Calculated properties

[mBEEF] TlIBr₆ in R3̄m (remark: doubtful): hole effective mass (harmonic mean over directions) = 1.965 m₀
[r2SCAN] Y₄In₃BN₈ in P3m1: hole effective mass (harmonic mean over directions) = 4.170 m₀
[r2SCAN] Rh₃CoSb₄S₄ in R3, lattice parameters set to CoRh₃As₄S₄ values: hole effective mass (harmonic mean over directions) = 0.380 m₀
[rVV10] C27H22N2O in P-1, at 1 GPa: hole effective mass (harmonic mean over directions) = 2.330 m₀
[r2SCAN] ZnMgSe2 in P1: hole effective mass (harmonic mean over directions) = 0.435 m₀, configurational energy (Pmc21 ordering taken as zero) = 2.312 meV atom⁻¹
[r2SCAN] BiCdAsO₅ in P1̄ (remark: doubtful): hole effective mass (harmonic mean over directions) = 2.588 m₀
[r²SCAN+D4] La₂Te₂S in R3̄m, +3% (0001) biaxial strain: hole effective mass (harmonic mean over directions) = 1.516 m₀, strain energy = 11.75 meV atom⁻¹, average in-plane stress (tensile positive) = 1.685 GPa
[PBEsol+D3(BJ)] HgLi₂SiSe₄ in Ama2 (remark: doubtful): hole effective mass (harmonic mean over directions) = 0.718 m₀